Simulation summary

crystal & case & functional & length of the new Sn-Ge bond in the product [Å] & length of the new H-Ge bond in the product [Å] \\
\hline
clean germanium (111) surface with a 2×2 array of adatoms & reaction SnH4(g) → SnH3* + H* (dissociative adsorption; SnH3 goes to the Ge rest atom and H to the Ge adatom) at an adatom and the nearest rest atom (bare Ge and bare Ge), 1.66 nm² surface cell & r2SCAN+rVV10 & 2.61 & 1.55 \\